Simulation summary

Formula	Space group	Theory	Electron effective mass at 9° from c* [m_e]	Electron effective mass along b [m_e]	m_e* at 9° from a [m_e]
Na4TcN3	Cc	r2SCAN	7.3	9.2	14